In$_3$BP$_3$Sb in P3m1 by PET-OMAD-S (machine-learned potential) -> arithmetic mean of the Voigt and Reuss shear moduli 16.18 GPa, isotropic Young's modulus in the Voigt–Reuss–Hill (VRH) scheme 44.61 GPa, elastic stiffness coefficient c$_{11}$ 66.47 GPa, elastic stiffness coefficient c$_{12}$ 52.29 GPa, elastic stiffness coefficient c$_{13}$ 48.30 GPa, elastic stiffness coefficient c$_{33}$ 150.2 GPa
BaAu2GaGe in I-4m2 by SevenNet-0 (machine-learned potential) -> arithmetic mean of the Voigt and Reuss shear moduli 15.35 GPa, isotropic Young's modulus in the Voigt–Reuss–Hill (VRH) scheme 42.67 GPa, elastic stiffness coefficient c$_{11}$ 86.72 GPa, elastic stiffness coefficient c$_{12}$ 54.26 GPa, elastic stiffness coefficient c$_{13}$ 55.37 GPa, elastic stiffness coefficient c$_{33}$ 77.45 GPa
In$_4$NSb$_2$As in Pmm2 by PET-OMAD-S (machine-learned potential) -> arithmetic mean of the Voigt and Reuss shear moduli 18.76 GPa, isotropic Young's modulus in the Voigt–Reuss–Hill (VRH) scheme 50.53 GPa, frequency of the highest optical mode at Γ in the computed cell 459.3 1/cm, alloy formation enthalpy from the Pmm2 parent compounds In$_4$NAs$_3$ and In$_4$NSb$_3$ 21.88 meV atom⁻¹, ν$_H$ 0.347, Vickers hardness (empirical model) 2.832 GPa
CuPdHf in P4/nmm by PET-OMat-S (machine-learned potential) -> arithmetic mean of the Voigt and Reuss shear moduli 52.75 GPa, isotropic Young's modulus in the Voigt–Reuss–Hill (VRH) scheme 140.8 GPa, elastic stiffness coefficient c$_{11}$ 179.3 GPa, elastic stiffness coefficient c$_{12}$ 139.3 GPa, elastic stiffness coefficient c$_{13}$ 94.64 GPa, elastic stiffness coefficient c$_{33}$ 260.0 GPa
V$_2$Zr$_3$CN$_4$ in P3m1 by PET-OMat-S (machine-learned potential) -> arithmetic mean of the Voigt and Reuss shear moduli 123.2 GPa, isotropic Young's modulus in the Voigt–Reuss–Hill (VRH) scheme 315.9 GPa, elastic stiffness coefficient c$_{11}$ 414.8 GPa, elastic stiffness coefficient c$_{12}$ 118.0 GPa, elastic stiffness coefficient c$_{13}$ 135.9 GPa, elastic stiffness coefficient c$_{33}$ 599.4 GPa
LuHOSe in P2$_1$/m by PBEsol -> arithmetic mean of the Voigt and Reuss shear moduli 28.81 GPa, isotropic Young's modulus in the Voigt–Reuss–Hill (VRH) scheme 76.10 GPa, ν$_H$ 0.321, speed of sound (longitudinal, polycrystalline) 3.871 km/s, shear sound speed (polycrystalline) 1.988 km/s
AlIn$_4$As$_5$ in R3m by PET-OMAD-S (machine-learned potential) -> arithmetic mean of the Voigt and Reuss shear moduli 26.04 GPa, isotropic Young's modulus in the Voigt–Reuss–Hill (VRH) scheme 67.47 GPa, elastic stiffness coefficient c$_{11}$ 95.21 GPa, elastic stiffness coefficient c$_{12}$ 36.78 GPa, elastic stiffness coefficient c$_{13}$ 31.74 GPa, elastic stiffness coefficient c$_{33}$ 103.2 GPa
FeRuSi8 in Cmmm by SevenNet-0 (machine-learned potential) -> arithmetic mean of the Voigt and Reuss shear moduli 21.43 GPa, isotropic Young's modulus in the Voigt–Reuss–Hill (VRH) scheme 60.40 GPa, ν$_H$ 0.409, speed of sound (longitudinal, polycrystalline) 5.702 km/s, shear sound speed (polycrystalline) 2.234 km/s, Debye temperature derived from elastic moduli 307.3 K
Ba$_2$AsI in R$\bar{3}$m by PBEsol -> arithmetic mean of the Voigt and Reuss shear moduli 14.60 GPa, isotropic Young's modulus in the Voigt–Reuss–Hill (VRH) scheme 37.07 GPa, elastic stiffness coefficient c$_{11}$ 49.32 GPa, elastic stiffness coefficient c$_{12}$ 15.67 GPa, elastic stiffness coefficient c$_{13}$ 18.77 GPa
HfZr2B6 in P6/mmm by MACE-MPA-0 (machine-learned potential) -> arithmetic mean of the Voigt and Reuss shear moduli 221.2 GPa, isotropic Young's modulus in the Voigt–Reuss–Hill (VRH) scheme 514.6 GPa, elastic stiffness coefficient c$_{11}$ 553.5 GPa, elastic stiffness coefficient c$_{12}$ 80.20 GPa, elastic stiffness coefficient c$_{13}$ 147.7 GPa, elastic stiffness coefficient c$_{33}$ 434.4 GPa
AlAuZr in F$\bar{4}$3m by PBEsol -> arithmetic mean of the Voigt and Reuss shear moduli 57.66 GPa, isotropic Young's modulus in the Voigt–Reuss–Hill (VRH) scheme 150.5 GPa, elastic stiffness coefficient c$_{11}$ 191.4 GPa, elastic stiffness coefficient c$_{12}$ 97.01 GPa, elastic stiffness coefficient c$_{44}$ 65.92 GPa
Ga$_2$TeS in P6$_3$mc by MACE-MPA-0+D3(BJ) (machine-learned potential) -> arithmetic mean of the Voigt and Reuss shear moduli 16.30 GPa, isotropic Young's modulus in the Voigt–Reuss–Hill (VRH) scheme 41.33 GPa, elastic stiffness coefficient c$_{11}$ 63.65 GPa, elastic stiffness coefficient c$_{12}$ 19.02 GPa, elastic stiffness coefficient c$_{13}$ 16.75 GPa, elastic stiffness coefficient c$_{33}$ 41.24 GPa
Zn$_2$Sr$_2$Sb$_2$O in P6$_3$/mmc by PET-OMAD-S (machine-learned potential) -> arithmetic mean of the Voigt and Reuss shear moduli 30.27 GPa, isotropic Young's modulus in the Voigt–Reuss–Hill (VRH) scheme 76.39 GPa, elastic stiffness coefficient c$_{11}$ 99.52 GPa, elastic stiffness coefficient c$_{12}$ 45.85 GPa, elastic stiffness coefficient c$_{13}$ 30.58 GPa, elastic stiffness coefficient c$_{33}$ 76.34 GPa
Al$_2$Ga$_2$InSb$_5$ in I$\bar{4}$m2 by PET-MAD-S 1.6 (machine-learned potential) -> arithmetic mean of the Voigt and Reuss shear moduli 25.38 GPa, isotropic Young's modulus in the Voigt–Reuss–Hill (VRH) scheme 64.72 GPa, elastic stiffness coefficient c$_{11}$ 86.58 GPa, elastic stiffness coefficient c$_{12}$ 20.06 GPa, elastic stiffness coefficient c$_{13}$ 36.81 GPa, elastic stiffness coefficient c$_{33}$ 70.73 GPa
InLaSe$_2$ in Pmn2$_1$ by PET-OMat-S (machine-learned potential) -> arithmetic mean of the Voigt and Reuss shear moduli 25.05 GPa, isotropic Young's modulus in the Voigt–Reuss–Hill (VRH) scheme 63.69 GPa, ν$_H$ 0.271, speed of sound (longitudinal, polycrystalline) 3.573 km/s, shear sound speed (polycrystalline) 2.003 km/s, Debye temperature derived from elastic moduli 220.2 K
GaTi$_4$SiN$_2$ in P$\bar{6}$m2 by PET-OMat-S (machine-learned potential) -> arithmetic mean of the Voigt and Reuss shear moduli 102.0 GPa, isotropic Young's modulus in the Voigt–Reuss–Hill (VRH) scheme 252.9 GPa, elastic stiffness coefficient c$_{11}$ 270.9 GPa, elastic stiffness coefficient c$_{12}$ 96.44 GPa, elastic stiffness coefficient c$_{13}$ 107.1 GPa, elastic stiffness coefficient c$_{33}$ 294.8 GPa
FrRbAg2TeSe in C2/m by PBEsol -> arithmetic mean of the Voigt and Reuss shear moduli 15.85 GPa, isotropic Young's modulus in the Voigt–Reuss–Hill (VRH) scheme 40.16 GPa, frequency of the highest optical mode at Γ in the computed cell 165.7 1/cm, alloy formation enthalpy from the P$\bar{3}$m1 parent compounds FrRbAg$_2$Te$_2$ and FrRbAg$_2$Se$_2$ 5.599 meV atom⁻¹, ν$_H$ 0.267, speed of sound (longitudinal, polycrystalline) 2.844 km/s
Sr2Zn2GeSn in P-6m2 by MACE-MPA-0 (machine-learned potential) -> arithmetic mean of the Voigt and Reuss shear moduli 26.34 GPa, isotropic Young's modulus in the Voigt–Reuss–Hill (VRH) scheme 65.79 GPa, elastic stiffness coefficient c$_{11}$ 99.67 GPa, elastic stiffness coefficient c$_{12}$ 36.59 GPa, elastic stiffness coefficient c$_{13}$ 29.48 GPa, elastic stiffness coefficient c$_{33}$ 42.42 GPa
Zn5Se3Te2 in Imm2 by SevenNet-0+D3(BJ) (machine-learned potential) -> arithmetic mean of the Voigt and Reuss shear moduli 16.07 GPa, isotropic Young's modulus in the Voigt–Reuss–Hill (VRH) scheme 44.12 GPa, ν$_H$ 0.373, speed of sound (longitudinal, polycrystalline) 3.805 km/s, shear sound speed (polycrystalline) 1.713 km/s, Debye temperature derived from elastic moduli 197.2 K
rock salt strontium monoxide in Fm$\bar{3}$m by LDA -> arithmetic mean of the Voigt and Reuss shear moduli 64.24 GPa, isotropic Young's modulus in the Voigt–Reuss–Hill (VRH) scheme 160.1 GPa, elastic stiffness coefficient c$_{11}$ 210.3 GPa, elastic stiffness coefficient c$_{12}$ 52.31 GPa, elastic stiffness coefficient c$_{44}$ 55.93 GPa [measured: shear modulus = 58.1 GPa (298 K), Young's modulus = 146.9 GPa (240 K, Hill average of single-crystal elastic constants), C11 = 160.1 GPa (cubic, single crystal, 300 K), C12 = 43.5 GPa (rock salt, single crystal), C44 = 56 GPa (NaCl type, single crystal, 298 K)]
Al$_2$GaB$_2$N$_5$ in R3m by PET-MAD-S 1.6 (machine-learned potential) -> arithmetic mean of the Voigt and Reuss shear moduli 127.5 GPa, isotropic Young's modulus in the Voigt–Reuss–Hill (VRH) scheme 325.7 GPa, elastic stiffness coefficient c$_{11}$ 390.5 GPa, elastic stiffness coefficient c$_{12}$ 203.1 GPa, elastic stiffness coefficient c$_{13}$ 90.10 GPa, elastic stiffness coefficient c$_{33}$ 657.6 GPa
Mn2SnTe4 in Cmmm by PET-OMat-S (machine-learned potential) (remark: not the ground state) -> arithmetic mean of the Voigt and Reuss shear moduli 19.84 GPa, isotropic Young's modulus in the Voigt–Reuss–Hill (VRH) scheme 50.62 GPa, ν$_H$ 0.276, speed of sound (longitudinal, polycrystalline) 3.185 km/s, shear sound speed (polycrystalline) 1.772 km/s, Debye temperature derived from elastic moduli 194.1 K
PdAuY$_2$ in Fm$\bar{3}$m by PET-MAD-S 1.6 (machine-learned potential) -> arithmetic mean of the Voigt and Reuss shear moduli 29.90 GPa, isotropic Young's modulus in the Voigt–Reuss–Hill (VRH) scheme 80.00 GPa, elastic stiffness coefficient c$_{11}$ 122.4 GPa, elastic stiffness coefficient c$_{12}$ 62.10 GPa, elastic stiffness coefficient c$_{44}$ 29.73 GPa, ν$_H$ 0.338
InBaLiSb$_2$ in I$\bar{4}$m2 by MACE-MPA-0 (machine-learned potential) -> arithmetic mean of the Voigt and Reuss shear moduli 10.69 GPa, isotropic Young's modulus in the Voigt–Reuss–Hill (VRH) scheme 28.39 GPa, elastic stiffness coefficient c$_{11}$ 52.19 GPa, elastic stiffness coefficient c$_{12}$ 14.52 GPa, elastic stiffness coefficient c$_{13}$ 18.34 GPa, elastic stiffness coefficient c$_{33}$ 40.54 GPa
Ir3Ge in I4/mcm by PET-OMAD-S (machine-learned potential) -> arithmetic mean of the Voigt and Reuss shear moduli 124.8 GPa, isotropic Young's modulus in the Voigt–Reuss–Hill (VRH) scheme 327.4 GPa, elastic stiffness coefficient c$_{11}$ 476.5 GPa, elastic stiffness coefficient c$_{12}$ 187.0 GPa, elastic stiffness coefficient c$_{13}$ 200.8 GPa, elastic stiffness coefficient c$_{33}$ 486.8 GPa
Tl$_2$ZnSe$_4$ in I$\bar{4}$2m by PBEsol -> arithmetic mean of the Voigt and Reuss shear moduli 15.53 GPa, isotropic Young's modulus in the Voigt–Reuss–Hill (VRH) scheme 39.83 GPa, elastic stiffness coefficient c$_{11}$ 41.93 GPa, elastic stiffness coefficient c$_{12}$ 23.52 GPa, elastic stiffness coefficient c$_{13}$ 24.93 GPa, elastic stiffness coefficient c$_{33}$ 43.69 GPa
MgHfZrPd in P4mm by PET-OMat-S (machine-learned potential) -> arithmetic mean of the Voigt and Reuss shear moduli 35.26 GPa, isotropic Young's modulus in the Voigt–Reuss–Hill (VRH) scheme 91.84 GPa, elastic stiffness coefficient c$_{11}$ 135.4 GPa, elastic stiffness coefficient c$_{12}$ 58.16 GPa, elastic stiffness coefficient c$_{13}$ 67.64 GPa, elastic stiffness coefficient c$_{33}$ 74.98 GPa
Ag2ZnSiSe2S2 in Pc by PET-OMat-S+D3(BJ) (machine-learned potential) -> arithmetic mean of the Voigt and Reuss shear moduli 17.63 GPa, isotropic Young's modulus in the Voigt–Reuss–Hill (VRH) scheme 48.33 GPa, frequency of the highest optical mode at Γ in the computed cell 496.5 1/cm, alloy formation enthalpy from the Pmn21 parent compounds Ag$_2$ZnSiS$_4$ and Ag$_2$ZnSiSe$_4$ 1.781 meV atom⁻¹, ν$_H$ 0.371, speed of sound (longitudinal, polycrystalline) 4.138 km/s
AuNaTe in F$\bar{4}$3m by PBEsol -> arithmetic mean of the Voigt and Reuss shear moduli 22.18 GPa, isotropic Young's modulus in the Voigt–Reuss–Hill (VRH) scheme 58.35 GPa, elastic stiffness coefficient c$_{11}$ 75.47 GPa, elastic stiffness coefficient c$_{12}$ 41.34 GPa, elastic stiffness coefficient c$_{44}$ 26.43 GPa, ν$_H$ 0.316
Hg$_2$Mg$_2$STe$_3$ in R3m by MACE-MPA-0 (machine-learned potential) -> arithmetic mean of the Voigt and Reuss shear moduli 14.67 GPa, isotropic Young's modulus in the Voigt–Reuss–Hill (VRH) scheme 38.92 GPa, elastic stiffness coefficient c$_{11}$ 63.32 GPa, elastic stiffness coefficient c$_{12}$ 30.70 GPa, elastic stiffness coefficient c$_{13}$ 21.15 GPa, elastic stiffness coefficient c$_{33}$ 65.00 GPa
SnSrSeO$_6$ in P312 by PET-OMat-S (machine-learned potential) -> arithmetic mean of the Voigt and Reuss shear moduli 45.47 GPa, isotropic Young's modulus in the Voigt–Reuss–Hill (VRH) scheme 117.0 GPa, elastic stiffness coefficient c$_{11}$ 209.9 GPa, elastic stiffness coefficient c$_{12}$ 97.23 GPa, elastic stiffness coefficient c$_{13}$ 42.67 GPa, elastic stiffness coefficient c$_{33}$ 108.2 GPa
Zn$_2$HgCdTeSe$_3$ in Cm by PET-OMat-S (machine-learned potential) -> arithmetic mean of the Voigt and Reuss shear moduli 18.39 GPa, isotropic Young's modulus in the Voigt–Reuss–Hill (VRH) scheme 48.62 GPa, frequency of the highest optical mode at Γ in the computed cell 196.3 1/cm, alloy formation enthalpy from the Cm parent compounds CdHgZn$_2$Te$_4$ and CdHgZn$_2$Se$_4$ 0.493 meV atom⁻¹, ν$_H$ 0.322, speed of sound (longitudinal, polycrystalline) 3.438 km/s